Computed values

DD-PBE0 on HSE06 geometries run on orthorhombic Hf1 O2 [Pca21, No. 29], vacancy-Y pair (V_O–Y_Hf), charge +2, spin 1/2, on the O site with 3 Hf at a mean 2.10 Å, about C1 symmetry, nucleus: Hf with 7 O at 2.01 to 2.25 Å, 3.09 Å from the atom with the most spin (remark: the electron may be partly the host's own; the isotropic part lacks core polarization) finished: isotropic ¹⁷⁷Hf hyperfine coupling a = -6.29 MHz, axial ¹⁷⁷Hf hyperfine coupling b (A∥ = a + 2b) = -0.17 MHz